DFT results

We ran r2SCAN on the (101̄1) surface of Ir₃Y (R3̄m) (terminated by a half-occupied layer of Y, with Ir beneath) and found that its mean in-plane tensile surface stress is 3.1 N/m.
When the Vac(As)–Hᵢ pair in zincblende boron monoarsenide is calculated with r2SCAN (remark: v_As–H_i(0) can rearrange into a lower defect; v_As–H_i can rearrange into a lower defect), the (+/0) thermodynamic transition level above the valence band edge is 0.19 eV.
We ran r2SCAN with HSE06 band edges on the Vac(Si) defect in wurtz-stannite Ag₂CdS₄Si (remark: further charges may be stable) and found that its 0–0 transition energy for hole capture starting from charge state -2 is 1.25 eV, its lattice relaxation energy for hole capture by the -2 charge state is 0.29 eV, its mean phonon energy Eph for capture of a hole by the -2 charge state is 17 meV, its Huang–Rhys factor (lower bound) for hole capture in the -2 charge state is 17.3, its classical activation energy for non-radiative capture of a hole by the defect with charge -2 is 0.79 eV and its Eem (radiative h⁺ capture, initial charge -2) is 0.96 eV.
When the (001) surface of O₄PbZr (I4₁/a) (terminated by 2 O, with PbZr beneath, from the bulk band edges) is calculated with HSE06, the electron affinity χ is 5.07 eV.